[r²SCAN+rVV10] S/Rh(100) with 13.9 S atoms nm⁻² adsorbed on the originally clean surface, 1.15 nm² cell (remark: a rebuilt layer, which a real surface needn't reach; its electronic state is in doubt; r2SCAN+rVV10's magnetism here may be an artefact): ⟨q_Bader⟩ before modification, lifted surface Rh bonded to 3 added S = -0.04 e, average Bader atomic charge after the modification, for lifted surface Rh bonded to 3 of the added S = 0.22 e, average length of the intact Rh–Rh back bonds before surface modification, for a lifted surface Rh that binds 3 added S = 2.679 Å, post-modification mean bond distance of intact back bonds to Rh for lifted surface Rh coordinated by 3 added S = 2.825 Å
[r²SCAN+rVV10] tetragonal SrTiO3(001) in a reconstructed, hydroxylated SrO-terminated form with OH shared between two Sr and lattice OH, after Cl substitution of 5.0 OH nm⁻², 1.21 nm² cell (remark: a rebuilt layer, which a real surface needn't reach): mean Bader charge before modification of surface Ti bonded to 1 Cl of the added atoms = 2.33 e, post-modification mean Bader charge of surface Ti bound to 1 added Cl = 2.27 e, starting mean length of the surviving Ti–O back bonds at surface Ti to which 1 added Cl will be bonded = 1.930 Å, avg. Ti-O back bond length, modified surface, intact bonds, surface Ti with 1 added Cl = 1.913 Å